Within RPBE, a single Pd adatom on Cu(111) (remark: the same calculation in r2SCAN+rVV10 missed its lab check on metal adatoms) is found to have an adsorption energy relative to the free atom (negative = bound) of -2.519 eV.